Ti₃Rh (Cmcm), (001) facet, 13.1 Å film by DFT (PBEsol) -> E_surf 2.2 J/m2